Calculated properties

Compound & Symmetry & Functional & Magnetic moment on the cobalt atom [Bohr magnetons] \\
\hline
La$_2$CoRh$_4$P$_3$ & P-4m2 & r²SCAN & 2.08 \\